First-principles data

DFT-r2SCAN gives Mo1 Zr1 (space group No. 74) a plasma frequency of 5.19 eV, a rms Fermi velocity of 4.63 ×10⁵ m/s, a resistivity times mean free path of 8.96 ×10⁻¹⁶ Ω m², a lowest plasma frequency of 4.27 eV, a highest plasma frequency of 6.30 eV and a resistivity times mean free path along best axis of 5.89 ×10⁻¹⁶ Ω m².
DFT-r2SCAN gives Ba5 Pd2 Zn5 (space group No. 12) a plasma frequency of 2.84 eV, a rms Fermi velocity of 3.85 ×10⁵ m/s, a resistivity times mean free path of 25.5 ×10⁻¹⁶ Ω m², a lowest plasma frequency of 2.61 eV, a highest plasma frequency of 2.99 eV and a resistivity times mean free path along best axis of 21.9 ×10⁻¹⁶ Ω m².
r²SCAN+rVV10 gives NiCo3Se8 (space group C2/m) a plasma frequency of 3.74 eV, a rms Fermi velocity of 4.11 ×10⁵ m/s, a resistivity times mean free path of 16.3 ×10⁻¹⁶ Ω m², a lowest plasma frequency of 2.81 eV, a highest plasma frequency of 4.16 eV and a resistivity times mean free path along best axis of 13.4 ×10⁻¹⁶ Ω m².
DFT-r2SCAN gives Ru3 Ta4 V1 (space group No. 47) a plasma frequency of 3.70 eV, a rms Fermi velocity of 3.96 ×10⁵ m/s, a resistivity times mean free path of 16.0 ×10⁻¹⁶ Ω m², a lowest plasma frequency of 2.67 eV, a highest plasma frequency of 4.27 eV and a resistivity times mean free path along best axis of 11.6 ×10⁻¹⁶ Ω m².
DFT-r2SCAN predicts that Au2 Ca3 La1 (space group No. 26) has a plasma frequency of 1.95 eV, a rms Fermi velocity of 2.62 ×10⁵ m/s, a resistivity times mean free path of 37.2 ×10⁻¹⁶ Ω m², a lowest plasma frequency of 1.42 eV, a highest plasma frequency of 2.56 eV and a resistivity times mean free path along best axis of 24.6 ×10⁻¹⁶ Ω m².
DFT-r2SCAN predicts that Ga1 Pd1 Y1 (space group No. 187) has a plasma frequency of 5.24 eV, a rms Fermi velocity of 6.23 ×10⁵ m/s, a resistivity times mean free path of 11.6 ×10⁻¹⁶ Ω m², a lowest plasma frequency of 4.94 eV, a highest plasma frequency of 5.38 eV and a resistivity times mean free path along best axis of 11.5 ×10⁻¹⁶ Ω m².
DFT-r2SCAN gives SrCoZn11 (space group C2/m) a plasma frequency of 3.74 eV, a rms Fermi velocity of 5.19 ×10⁵ m/s, a resistivity times mean free path of 20.4 ×10⁻¹⁶ Ω m², a lowest plasma frequency of 2.47 eV, a highest plasma frequency of 4.41 eV and a resistivity times mean free path along best axis of 14.7 ×10⁻¹⁶ Ω m².
DFT-r2SCAN gives In4 Sc5 Y1 (space group No. 123) a plasma frequency of 2.67 eV, a rms Fermi velocity of 3.29 ×10⁵ m/s, a resistivity times mean free path of 27.4 ×10⁻¹⁶ Ω m², a lowest plasma frequency of 0.26 eV, a highest plasma frequency of 3.26 eV and a resistivity times mean free path along best axis of 18.3 ×10⁻¹⁶ Ω m².
DFT-r2SCAN gives Ba3Ag9Al2 (space group Immm) a plasma frequency of 3.50 eV, a rms Fermi velocity of 4.99 ×10⁵ m/s, a resistivity times mean free path of 22.0 ×10⁻¹⁶ Ω m², a lowest plasma frequency of 2.56 eV, a highest plasma frequency of 4.16 eV and a resistivity times mean free path along best axis of 16.5 ×10⁻¹⁶ Ω m².
DFT-r2SCAN gives Ba3 Pd4 Si4 (space group No. 71) a plasma frequency of 3.36 eV, a rms Fermi velocity of 4.35 ×10⁵ m/s, a resistivity times mean free path of 20.2 ×10⁻¹⁶ Ω m², a lowest plasma frequency of 2.47 eV, a highest plasma frequency of 4.07 eV and a resistivity times mean free path along best axis of 14.1 ×10⁻¹⁶ Ω m².
DFT-r2SCAN gives S4 Ta3 (space group No. 176) a plasma frequency of 1.94 eV, a rms Fermi velocity of 2.46 ×10⁵ m/s, a resistivity times mean free path of 40.9 ×10⁻¹⁶ Ω m², a lowest plasma frequency of 0.80 eV, a highest plasma frequency of 3.16 eV and a resistivity times mean free path along best axis of 16.7 ×10⁻¹⁶ Ω m².
DFT-r2SCAN predicts that CsCl-type TiCo has a plasma frequency of 4.70 eV, a rms Fermi velocity of 4.42 ×10⁵ m/s, a resistivity times mean free path of 10.1 ×10⁻¹⁶ Ω m² and a spin polarisation of current of 59 %.